At the r2SCAN meta-GGA level, an N dangling bond (backed by two Si) with added H near the interface of Si3N4 on the polar faces of Al0.25Ga0.75N (3.3 Å into the a-Si3N4 layer from interface 1 with the (0001) metal face of Al0.25Ga0.75N) (remark: one site in one model; the defect moves or rebonds away from this site; a lower structure may be missing; not checked against measurements) shows a binding energy (positive if bound) relative to a free H atom (Fermi level at mid-gap of Al0.25Ga0.75N) of 3.71 eV and a binding energy (positive if bound) relative to a free H atom (Fermi level at the CBM of Al0.25Ga0.75N) of 2.26 eV.
At the DD-r²SCAN level, Ge on Hf's site in HfSiO4 [I41/amd] (net spin 1 μB at charge +1 and 0 μB at charge 0) (remark: such values missed their lab check) shows a vertical emission energy if radiative (electron capture at charge +1) of 5.82 eV, a vertical photoionization energy (electron release from charge 0) of 8.41 eV, a vertical emission energy if radiative (hole capture at charge 0) of 0.17 eV and a vertical photoionization energy (hole release from charge +1) of 2.77 eV.
According to harmonic transition-state theory on r²SCAN+rVV10//rev-vdW-DF2, *HCOOH → *HCOO + *H on CH2CHCH2*-precovered Ru(0001), 2.9 CH2CHCH2* nm⁻² (supercell area of 1.02 nm²) (remark: the same calculation in rev-vdW-DF2 missed its lab check on clean surfaces' barriers; any barrier to entering the layer is left out) has a log10 of the reaction probability per collision from the gas (300 °C, if the layer doesn't block it) of 0.0.
According to HSE06 hybrid DFT, H_i near a-Al2O3 on β-Ga2O3(-201) (4.3 Å into the β-Ga2O3 from interface 1, bonded to 1 O at charge +1, bonded to 2 Ga at charge -1) (remark: one site in one model; one charge is only metastable; this method missed its lab check) has a transition level above valence band of β-Ga2O3 (+1/-1) of 4.37 eV, a transition level below conduction band of β-Ga2O3 (+1/-1) of -0.17 eV, a transition level above valence band of amorphous Al2O3 (+1/-1) of 3.67 eV and a transition level below conduction band of amorphous Al2O3 (+1/-1) of 1.76 eV.
According to DD-RSH-CAM, Ca on Si's site in ZrSiO4 [I41/amd] (remark: this charge state isn't settled) has a distance from the Ca atom to its nearest neighbour, O (charge +4) of 2.19 Å, a displacement of the Ca atom from the lattice site (charge +4) of 1.67 Å, a distance from the Ca atom to its nearest neighbour, O (charge +3) of 2.09 Å, a displacement of the Ca atom from the lattice site (charge +3) of 1.43 Å, a distance from the Ca atom to its nearest neighbour, O (charge +1) of 2.03 Å and a displacement of the Ca atom from the lattice site (charge +1) of 1.36 Å.
According to transition-state theory on RPBE//r²SCAN+rVV10, the etch step (*Ge)2SiCl2 → the surface without it + SiCl2(g) (SiCl2 leaving; once the site has reacted with 1 HCl) on chlorine-passivated Si0.5Ge0.5(100)-2×1 surface with a single Cl bonded to every dimer atom (at the Si that starts bonded to Cl at 2.05, Cl at 2.07, Ge at 2.40 and Ge at 2.41 Å, whose 2.41 Å bond breaks, whose 2.40 Å bond breaks, 1.22 nm² cell) (remark: r2SCAN+rVV10 missed its lab check on barriers; includes the strain of a crowded layer; one random arrangement of the alloy; the products lie above the transition state; the saddle may be that of another motion; this method's largest rise lies between other states) has a log10 of the rate constant of crossing the barrier in s⁻¹ (25 °C) of -1.8, a log10 of the rate constant of crossing the barrier in s⁻¹ (250 °C) of 4.9 and a log10 of the rate constant of crossing the barrier in s⁻¹ (600 °C) of 8.6.
At the HSE06 on r²SCAN geometries level, an O atom (bonded to 3 In; 2.59 Å from the defect) at an O vacancy holding one H (charge +1; as H on metal; the missing O was bonded to 2 In and 2 Ga; nearest metals Ga at 1.9 Å, In at 2.3 Å, Ga at 2.4 Å, In at 2.5 Å and Ga at 3.4 Å) in amorphous indium gallium oxide with an atomic In:Ga ratio of 3:1 (remark: such values missed their lab check; a learned potential made the glass; the structure isn't a minimum in HSE06; includes a lasting rearrangement of the glass) shows a quadrupole coupling C_Q of ¹⁷O of 5.04 MHz.
At the HSE06 on r²SCAN geometries level, an O atom (bonded to 3 In and 1 Ga; 2.65 Å from the defect) at an O vacancy holding two H (charge +2; as one H on metal and a hydroxyl; the missing O was bonded to 3 In and 1 Ga; nearest metals Ga at 1.8 Å, In at 2.2 Å, In at 2.5 Å, In at 2.8 Å and In at 3.6 Å) in In-Ga-Zn oxide (amorphous, 10:1:1 metal atomic ratio) (remark: such values missed their lab check; a learned potential made the glass; includes a lasting rearrangement of the glass) shows a quadrupole coupling C_Q of ¹⁷O of -2.19 MHz.
According to HSE06 hybrid DFT, Al on Zr's site next to La on Hf's site in HfZrO4 [Pc] (polar orthorhombic phase, Hf and Zr in alternate (001) planes, charge -1, spin 1/2, about C1 symmetry, nucleus: O with 1 O at 2.11 Å, 1 Zr at 2.12 Å and 2 Hf at 2.13 to 2.17 Å, 2.11 Å from the atom with the most spin) (remark: this charge is never the stable one) has an isotropic ¹⁷O hyperfine coupling a of -73.5 MHz, an axial ¹⁷O hyperfine coupling b (A∥ = a + 2b) of -76.2 MHz, a quadrupole coupling eQVzz/h of ¹⁷O of -6.58 MHz, a field-gradient asymmetry η of 0.33, a net spin on the atom (in its Voronoi cell) of 0.459 electrons and a net s spin on the atom (in its PAW sphere) of 0.012 electrons.
At the PBEsol on HSE06 geometries level, the point defect Pd_Zr in monoclinic zirconium oxide [P2_1/c] (charge -3, spin 1/2, about C1 symmetry, nucleus: O with 3 Zr at 2.12 to 2.17 Å and 1 Pd at 2.26 Å, 2.26 Å from the atom with the most spin) (remark: the sign means little, as η is near 1) shows a quadrupole coupling eQVzz/h of ¹⁷O of 1.41 MHz.
At the DFT (PBEsol) level, a single Rh atom adsorbed at an A-type, square-microfaceted step of Hf(0001) shows an energy at the step's foot relative to the terrace of -0.775 eV.
According to DFT-LDA, polar orthorhombic (Pca21) Hf0.5Zr0.5O2 with Ti on 12.5% of the cation sites ((001) film at -2% biaxial strain, one quasi-random Hf14Zr14Ti4O64 cell, single domain, axis 1 the long one and 3 along the polarization as counted from fluorite) (remark: not checked against measurements) has a piezoelectric constant d33,f of a clamped film (along its normal) of -2.26 pm/V.
At the r²SCAN+rVV10 level, the reaction SnCl4(g) → SnCl3* + Cl* (dissociative adsorption; SnCl3 goes to the Ge rest atom and Cl to the Ge adatom) at an adatom and the nearest rest atom (bare Ge and bare Ge) on clean Ge(111)-(2×2) with adatoms (1.66 nm² supercell) shows a zero-point correction to the activation barrier (from the adsorbed state) of 0.00 eV, a zero-point correction to the transition-state energy (relative to the separated reactants) of 0.01 eV, a zero-point correction to the adsorption energy before reaction of 0.01 eV and a zero-point correction to the reaction energy (from the separated reactants to the product) of 0.02 eV.
According to DFT (PBEsol), an isolated [110] nanowire with a diameter of 1.91 nm, made of cubic cobalt aluminide [Pm-3m] (102 atoms per unit cell, composition Al51Co51) has a largest atomic magnetic moment of 1.26 μB, a lowest atomic magnetic moment (negative if opposed to the largest) of -1.09 μB and a net sum of the atomic magnetic moments (per 102-atom cell) of 1.96 μB.
According to r²SCAN+rVV10, single-layer α-In2Se3-structured GaInSe3 with atomic planes Se/Ga/Se/In/Se from the bottom up (AbCaB form (two octahedral metals, centred middle anion) strained to the polar lattice, vs. polar form with the bottom metal fourfold) (remark: not checked against measurements) has an energy relative to the polar form of 529.53 meV per 5-atom cell.
At the transition-state theory with Eckart tunneling on CCSD(T)//ωB97X-D3(BJ) level, the gas-phase reaction NbF3I2 + HI → NbF2I3 + HF (remark: the same calculation in ωB97M-V missed its lab check on rates; its basis overbinds saddles with such heavy atoms, so the barrier is probably too low) shows a log10 of the rate constant in cm³ molecule⁻¹ s⁻¹ (100 °C, high-pressure limit) of -18.5, a log10 of the rate constant in cm³ molecule⁻¹ s⁻¹ (200 °C, high-pressure limit) of -17.5, a log10 of the rate constant in cm³ molecule⁻¹ s⁻¹ (300 °C, high-pressure limit) of -16.9 and a log10 of the rate constant in cm³ molecule⁻¹ s⁻¹ (400 °C, high-pressure limit) of -16.4.
At the HSE06//r²SCAN+rVV10 level, the reaction 1/2 N2(g) → N(surface) on originally adsorbate-free Si(100) with buckled dimer rows in p(2×2) order, with 1.7 N nm⁻² added by adsorption (1.18 nm² supercell) (remark: r2SCAN+rVV10 missed its lab check on metals; a rebuilt layer, which a real surface needn't reach) shows a mean reaction energy (from zero up to this coverage) of -1.06 eV.
At the HSE06-D3(BJ)//r²SCAN+rVV10 level, the etch step CHF3(g) → CF2 (near the surface, with no covalent bond to it) + F (on 2 Ga) + H (on 1 O) (CHF3 breaking its C-F bond) on clean β-Ga2O3(010) surface (cell area 1.37 nm²) (remark: not checked against measurements; the surface is metastable, as it has a lower form) shows an adsorption energy before reaction (negative if bound) of -0.55 eV and a reaction energy (from the separated reactants to the product) of -0.02 eV.
At the PBEsol ΔSCF on r²SCAN+rVV10 geometries level, a Hf atom (bonded to 4 O, and to O of the surface) of intact adsorbed Hf(OEt)4 on a-SiO2 (4.1 Si-CH3/nm²) (coverage = 0.34/nm2) (remark: not checked against measurements; one small patch, and a learned potential made the glass; less sure for a transition metal in a compound) shows a core-level Hf 4f7/2 binding-energy shift (relative to Hf bonded to 4 O in gaseous Hf(OEt)4) of -0.75 eV.
According to HSE06 hybrid DFT, interstitial O atom in the vicinity of the a-Al2O3/a-In3GaZn2O8 interface (2.5 Å into the amorphous In3GaZn2O8 from interface 2, bonded to 1 Ga + 2 In + 1 Zn at charge +1, bonded to 3 In + 1 Zn at charge -2) (remark: one site in one model; a metastable level; the glass itself may hold the carrier; not converged with the cell's size; this method missed its lab check) has a transition level above valence band of amorphous In3GaZn2O8 (-1/-2) of 1.33 eV, a transition level below conduction band of amorphous In3GaZn2O8 (-1/-2) of 0.94 eV, a transition level above valence band of amorphous Al2O3 (-1/-2) of 1.82 eV and a transition level below conduction band of amorphous Al2O3 (-1/-2) of 3.62 eV.
At the DD-PBE0 on HSE06 geometries level, O_N-C_N in wurtzite aluminum nitride [P6_3mc] (charge +1, spin 1/2, about C1 symmetry, nucleus: N with 4 Al at 1.86 to 1.94 Å, 3.08 Å from the atom with the most spin) shows an isotropic ¹⁴N hyperfine coupling a of 6.25 MHz, an axial ¹⁴N hyperfine coupling b (A∥ = a + 2b) of 2.92 MHz, a quadrupole coupling eQVzz/h of ¹⁴N of 0.39 MHz and a net spin on the atom (in its Voronoi cell) of 0.053 electrons.
At the r2SCAN meta-GGA level, Ti on In's site next to Zn on In's site in bixbyite In2O3 [Ia-3] (charge 0, on the In site with 6 O at 2.18 Å and the In site with 6 O at 2.13 to 2.23 Å) shows a Bader charge of O (one atom 1.4 Å from the defect's centre) of -1.25 e, a Bader charge of O (one atom 1.5 Å from the defect's centre) of -1.22 e, a Bader charge of O (mean over 3 atoms 2.6 Å from the defect's centre) of -1.28 e, a Bader charge of In (one atom 2.8 Å from the defect's centre) of 1.93 e, a Bader charge of O (one atom 2.9 Å from the defect's centre) of -1.29 e and a Bader charge of In (one atom 2.9 Å from the defect's centre) of 1.94 e.
At the r²SCAN on r²SCAN+rVV10 geometries level, a surface Ti atom (bonded to 9 Ti, and to O of the adsorbate; 0.1 Å above the adsorbate-free surface's top heavy atom; one of 2 alike) beside reacted MeOH (split into CH3O (on Ti) and H (on Ti)) on bare Ti(0001) (coverage 0.84 per nm²) (remark: other products may be lower) shows a Bader charge of Ti (ground state) of 0.29 e and a Bader charge of Ti (with the core hole, counting its charge) of -0.43 e.
At the RPBE ΔSCF on r²SCAN+rVV10 geometries level, a Si atom (in Cl2Si; bonded to 2 Cl, and to 3 Pt of the surface) of reacted Si2Cl6 (split into Cl3Si (on Pt), Cl2Si (on Pt) and Cl (on Pt)) on adsorbate-free Pt (111) facet (coverage = 0.94/nm2) (remark: its lab check passed, but had no case like this; other products may be lower) shows a core-level Si 2p3/2 binding energy (from the Fermi level, calibrated to one measured line) of 100.69 eV.
According to ωB97M-V/SMD//B3LYP-D4, the aqueous oxidation of the Si-Si bond of SiF3-Si(SiH3)(GeH3)2 (a cluster model of SiGe) by peracetic acid (3 further explicit waters, etchant at 1 mol/L, multistep oxidation) (remark: this method missed its lab check; the change with temperature is unreliable) has a Gibbs energy barrier at 80 °C (largest rise from the reactants or any minimum reached first) of 52.2 kJ/mol and a log10 of the Eyring rate per bond in s⁻¹ (80 °C, 1 mol/L of etchant) of 5.1.
According to RPBE//rev-vdW-DF2, Rh(c-CCH2CH2CHCHCH2CH2CH)* → Rh* + c-CCH2CH2CHCHCH2CH2CH* on Rh(100) (remark: this method puts whole depositions too far uphill) has a reaction energy (each species adsorbed separately) of 0.47 eV.
At the harmonic transition-state theory on r²SCAN+rVV10//rev-vdW-DF2 level, *CH3CH2OH → *CH3CH2O + *H on CH2CHCH2*-precovered Mo(110), 2.7 CH2CHCH2* nm⁻² (supercell area of 1.12 nm²) (remark: the same calculation in rev-vdW-DF2 missed its lab check on clean surfaces' barriers) shows a log10 of the forward rate constant in s⁻¹ (200 °C) of 12.1, a log10 of the forward rate constant in s⁻¹ (300 °C) of 12.3, a log10 of the forward rate constant in s⁻¹ (400 °C) of 12.4 and a log10 of the backward rate constant in s⁻¹ (300 °C, per site at unit coverages) of -3.2.
According to r²SCAN+rVV10//rev-vdW-DF2, Si2H6 on silicon-terminated tetragonal MoSi2(112) with a pre-existing C6H6 coverage of 1.8 per nm² (supercell area of 1.65 nm²) (remark: the same calculation in rev-vdW-DF2 missed its lab check on clean surfaces) has an adsorption energy (negative if bound) of -0.49 eV.
At the RPBE//r²SCAN+rVV10 level, the etch step *ZnF2 + *O + HF(g) + HF(g) → *ZnF2-F + *O-H + HF(g), where F is shared with Zn and Zn (HF splitting its H-F bond over ZnF2 and O, with a second HF as the proton's relay) on fluorinated wurtzite ZnO (0001) surface carrying 5.6 bridging F atoms per nm² (cell area 1.08 nm²) (remark: not checked against measurements; a barrierless path may exist; a higher saddle may lie on the way; other bonds change too; the polar slab has an unscreened field; the product isn't quite the equation's; the saddle covers only a later part of the step; the saddle covers only part of the step) shows a reverse barrier (from the adsorbed products) of 0.21 eV.
At the BEEF-vdW on rev-vdW-DF2 geometries level, an ordered monolayer of the aminosilane C10H12F5NSi (O-H* + R-SiMe2(NMe2) → O-SiMe2R* + HNMe2, R = pentafluorophenyl) on α-Al2O3(0001) (hydroxylated, 15.3 μ-OH/nm²) (molecular coverage 2.56 nm⁻², 2 per periodic cell) (remark: this kind of calculation missed its lab check; such changes were mostly too negative) shows a change in work function on coating (the step in the vacuum level, with no band bending) of 1.55 eV.
At the binary-encounter-Bethe (BEB) theory on G0W0 levels//ωB97X-D3(BJ) level, gaseous AsOBr2 (name: dibromooxoarsenic) (remark: not checked against measurements) shows an electron energy at the peak of the ionization cross section of 68 eV.
At the binary-encounter-Bethe (BEB) theory on G0W0 levels//ωB97X-D3(BJ) level, gaseous GeF(NH2) (name: amidofluorogermanium) (remark: not checked against measurements) shows a total electron-impact ionization cross section at 100 eV of 7.08 Å², a total electron-impact ionization cross section at 200 eV of 5.79 Å², a total electron-impact ionization cross section at 500 eV of 3.50 Å² and a total electron-impact ionization cross section at 1000 eV of 2.14 Å².